[HSE06//r2SCAN+rVV10] hydroxylated α-Al2O3(1-102), with 4.1 terminal OH and 4.1 bridging OH per nm², after replacing 8.2 OH per nm² by Br, 1.22 nm² cell (remark: a rebuilt layer, which a real surface needn't reach; the starting surface has a lower form): highest occupied energy level in the top half of the slab with respect to vacuum = -7.89 eV, vacuum-referenced CBM projected on the upper half of the slab = -2.57 eV